Calculated properties

Crystal; Space group; Functional; Result
La21Mn8C12Bi7; Fm-3m; DFT-r2SCAN; total DOS at the Fermi energy calculated with SOC 0.35 per eV per atom
AuLaSrSi3; Fmmm; DFT-r2SCAN; ρλ product along the least favorable axis 37.8 ×10⁻¹⁶ Ω m²
Os2Ca2I; P63/mmc; r²SCAN+rVV10; ΔHf -0.56 eV per atom
Sr3Sc2O5Te; P4/mmm; DFT-r2SCAN; "first-neighbor distance r(Sc–O) 1.96 Å; first-neighbor distance r(Sr–O) 2.55 Å; first-neighbor distance r(Sr–Te) 3.48 Å"
NdTlSe2; R-3m; r²SCAN+rVV10; "electron effective mass in the ab plane 0.50 mₑ; conduction-band effective mass along c 4.2 mₑ"
C5H5BrClN; Pca21; DFT-HSE06; theoretical energy gap 4.06 eV
Al4Ga3Ca2Ge; P-4m2; DFT-r2SCAN; "magnitude of CQ(Ge) 37.2 MHz; highest NQR transition frequency for Ge 6.21 MHz"
Ir5Hf2Ge; Pbam; DFT-r2SCAN; "reflectance at a wavelength of 450 nm 52 %; reflectance at a wavelength of 550 nm 52 %; reflectance at a wavelength of 633 nm 51 %; reflectance at a wavelength of 650 nm 52 %"